## Zr3N in R-3c, neutral zirconium vacancy, 32 atoms per supercell
DFT (PBEsol) results
mean density of states in a window of roughly ±0.4 eV centred on EF: 0.845 states/eV per atom

## PdCuAl2 in P4/mmm, neutral palladium vacancy, 32 atoms per supercell
r2SCAN meta-GGA results
mean density of states in a window of roughly ±0.4 eV centred on EF: 0.208 states/eV per atom

## Au4Ag4Sn in I4/mmm, neutral silver vacancy, 27 atoms per supercell
DFT (PBEsol) results
mean density of states in a window of roughly ±0.4 eV centred on EF: 0.290 states/eV per atom

## Ni2As in Fm-3m
mBEEF results
mean density of states in a window of roughly ±0.4 eV centred on EF: 0.802 states/eV per atom

## Mg3ZrIr4 in Im-3m
rSCAN results
mean density of states in a window of roughly ±0.4 eV centred on EF: 0.310 states/eV per atom

## LaNi3Zn2 in P6/mmm
HSE06 hybrid DFT results
mean density of states in a window of roughly ±0.4 eV centred on EF: 0.358 states/eV per atom

## TiBiAl2O6 in R3, neutral lithium interstitial, 40 atoms per supercell
r2SCAN meta-GGA results
remark: doubtful: the run may have ended in a false, metastable or unconverged electronic or spin state
mean density of states in a window of roughly ±0.4 eV centred on EF: 0.191 states/eV per atom

## tetragonal diplatinum silicide, copper at the silicon position, 1 of 8 replaced
DFT (PBEsol) results
remark: doubtful: the cell's symmetry or starting geometry may have kept it from a lower structure
mean density of states in a window of roughly ±0.4 eV centred on EF: 0.270 states/eV per atom